Computed values

[HSE06] 3C-SiC, Si monovacancy complexed with C on the Si site, 3C polytype, charge -1, spin 3/2, about Cs symmetry, nucleus: C with 1 C at 1.67 Å and 3 Si at 1.91 to 1.93 Å, 2.55 Å from the atom with the most spin: ¹³C isotropic hyperfine parameter a_iso = 15.8 MHz, dipolar part of the ¹³C hyperfine interaction, (A∥ − A_iso)/2 = 1.62 MHz, N↑ − N↓ in the atom's Voronoi cell = 0.046 electrons, s-orbital spin population in the atom's PAW sphere = 0.007 electrons, p-projected spin magnetization within the atom's PAW sphere = 0.024 electrons
[PBEsol on HSE06 geometries] cubic diamond (C), Nb substitutional, charge -1, spin 1, about Td symmetry, nucleus: C with 3 C at 1.49 Å and 1 Nb at 1.90 Å, 1.9 Å from the atom with the most spin, mean of 4 alike: ¹³C isotropic hyperfine parameter a_iso = -8.75 MHz, dipolar part of the ¹³C hyperfine interaction, (A∥ − A_iso)/2 = 0.37 MHz, N↑ − N↓ in the atom's Voronoi cell = 0.052 electrons